Calculated properties

[HSE] ZnSbF5 in #14: calculated band gap = 5.23 eV
[r²SCAN] V6NS2 in #12: mean Bader basin volume (V) = 10.7 Å³, mean Bader basin volume (N) = 9.7 Å³, mean Bader basin volume (S) = 16.4 Å³
[r²SCAN] Fe5NiPt6 in #65: mean Bader charge (Fe) = 0.83 e, mean Bader charge (Ni) = 0.27 e, mean Bader charge (Pt) = -0.73 e
[r²SCAN] BaHf2O5 in #12: hydrostatic bulk modulus = 126 GPa
[r²SCAN] K2Cu4Am4S9 in C2/m: mean Bader charge (K) = 0.83 e, mean Bader charge (Cu) = 0.48 e, mean Bader charge (Am) = 1.66 e, mean Bader charge (S) = -1.14 e
[r²SCAN] Sr2ScReO6 in P21/c: mean Bader basin volume (Sr) = 16.1 Å³, mean Bader basin volume (Sc) = 8.1 Å³, mean Bader basin volume (Re) = 10.0 Å³, mean Bader basin volume (O) = 13.0 Å³
[r2SCAN+rVV10] BaSnS3 in Cmcm: volume = 24.4 Å³/atom
[r²SCAN] K2CaZr3O8 in #160: electron mass (in the ab plane) = 1.6 m_e, electron mass (along c) = 6.4 m_e